{"formula": "O3 on α-cristobalite SiO2(101) with 4.9 single silanols per nm²", "case": "non-dissociative adsorption, θ = 0.61 nm⁻²", "xc": "r2SCAN+rVV10", "remark": "this method missed its lab check", "adsorption energy E_ads (negative = exothermic) [eV]": -0.34}